First-principles data

DFT-HSE06 run on Ga on Hf's site near the interface of amorphous HfO2 on amorphous InGaZnO4, 1.7 Å into the amorphous HfO2 from interface 2, at a site bonded to 6 O (remark: one site in one model) finished: net spin moment (charge state -1) = 0.00 μB, length of the Ga atom's shortest bond, to O (charge state -1) = 1.871 Å, intrinsic atomic orbital (IAO) charge of the Ga atom (charge state -1) = 1.01 e
r2SCAN+rVV10 run on one CH₄ molecule on a suspended h-BN monolayer with an H-passivated 13-atom hole (three rings sharing one B), one H on each of its 9 rim atoms, in its physisorption well on the way out finished: net spin moment = 0.00 μB
DFT-HSE06 run on V_Si with 3 H atoms added, near the interface of Si₃N₄ on Si(001), 3.8 Å into the Si from interface 1 (remark: one site in one model) finished: net spin moment (charge state -1) = 0.00 μB
DFT-HSE06 run on O vacancy close to the Si(001)/Si₂N₂O interface, 1.9 Å into the amorphous Si2N2O from interface 1, at a site bonded to 2 Si (remark: one site in one model) finished: net spin moment (charge state +1) = 1 μB, shortest distance across the vacancy, Si-Si (charge state +1) = 4.06 Å, largest Hirshfeld spin of one atom, on Si (charge state +1) = 0.58 μB